{"compound": "cubic sodium metatantalate", "space_group": "Pm-3m, #221", "method": "DFT (PBEsol)", "remark": "doubtful", "effective mass of electrons [mₑ]": 0.40}